Simulation summary

We ran RPBE on Cr3Si-type Ti3Pt and found that its density of states within about 0.2 eV of the Fermi energy is 1.232 states/eV per atom.